{"formula": "π-phase Mg3FeAl9Si5", "xc": "DFT-r2SCAN", "magnetic moment [μ_B/atom]": 0.00}
{"formula": "MgCdSe2", "sg": "P-4m2", "case": "(001) surface", "xc": "DFT-r2SCAN", "surface energy γ [J/m²]": 0.53}
{"formula": "Ti2NbSn", "sg": "Fm-3m", "xc": "DFT-r2SCAN", "remark": "the magnetic order is undecided", "largest atomic magnetic moment [μB]": 0.45, "μ_0M_s [T]": 0.00, "absolute value of the spin polarization at E_F [%]": 0.00, "energy change from FM to the most stable non-FM ordering [meV per magnetic atom]": -1}
{"formula": "KAlTe2", "sg": "No. 140", "xc": "DFT-r2SCAN", "formation energy of the most stable exchange antisite pair [eV]": 3.61}
{"formula": "LiBC", "sg": "P63/mmc", "xc": "r2SCAN+rVV10", "average volume per atom [Å^3/atom]": 7.6}
{"formula": "Ag2HgGeSe4", "sg": "No. 82", "xc": "DFT-r2SCAN", "crystallographic density D_x [g/cm^3]": 6.27, "energy above the lowest-energy combination of other phases [meV/atom]": 1, "cohesive energy (E_coh) [eV/atom]": 2.78}
{"formula": "NaPt3B", "sg": "No. 191", "xc": "DFT-r2SCAN", "magnetic moment [μ_B/atom]": 0.00}
{"formula": "VIr2", "sg": "No. 141", "xc": "DFT-r2SCAN", "root-mean-square Fermi speed ⟨v_F²⟩^(1/2) [10⁵ m/s]": 3.63, "ω_p,a [eV]": 4.34, "ω_p,b [eV]": 4.34, "Drude plasma frequency for E ∥ c [eV]": 3.25}
{"formula": "La2Ni4ZnSi3", "sg": "No. 115", "xc": "DFT-r2SCAN", "average volume per atom [Å^3/atom]": 16.3}
{"formula": "PrY17Ir6O36", "sg": "P1", "case": "(001) surface", "xc": "DFT-r2SCAN", "surface energy γ [J/m²]": 1.28}
{"formula": "NaZnGe", "sg": "No. 44", "xc": "DFT-r2SCAN", "magnetic moment [μ_B/atom]": 0.00}
{"formula": "Ba8Sr7Bi8In8ZrO48", "sg": "No. 1", "xc": "B3LYP", "calculated VBM–CBM gap [eV]": 1.14}
{"formula": "La2HgSb4", "sg": "P-4m2", "xc": "r2SCAN+rVV10", "magnetic moment [μ_B/atom]": 0.00}
{"formula": "TiCoSi (210)", "sg": "No. 62", "xc": "DFT-r2SCAN", "NH3 adsorption energy ΔE_ads in the molecular state from r2SCAN [eV]": -1.28}
{"formula": "Ca2NiCoN2", "sg": "No. 47", "xc": "DFT-r2SCAN", "crystallographic density D_x [g/cm^3]": 4.23, "energy above the lowest-energy combination of other phases [meV/atom]": -3, "cohesive energy (E_coh) [eV/atom]": 4.59}
{"formula": "FeSb3C8N8H20F24", "sg": "P1", "xc": "r2SCAN+rVV10", "remark": "the magnetic order is undecided", "largest atomic magnetic moment [μB]": 2.30, "μ_0M_s [T]": 0.05, "energy change from FM to the most stable non-FM ordering [meV per magnetic atom]": 0.0}